Calculated properties

hydrogenated amorphous silicon, with 10% H (modelled as H12Si108), reaction Si-H + NH3 → Si-NH2 + H2 of one molecule with one Si-H bond, at one 1.5 Å bond picked as typical, with the attacked Si bonded to H at 1.50, Si at 2.33, Si at 2.35 and Si at 2.48 Å, and the leaving H to 1 Si by transition-state theory on r2SCAN+rVV10 (remark: not checked against measurements; a learned potential made the glass; other bonds change too; may be several orders of magnitude too high; the highest of 2 saddles; the molecule is no longer intact at the start; no tunnelling or back reaction) -> log10 of the first-order rate constant in s⁻¹ at 25 °C for a molecule adjacent to the bond 7.1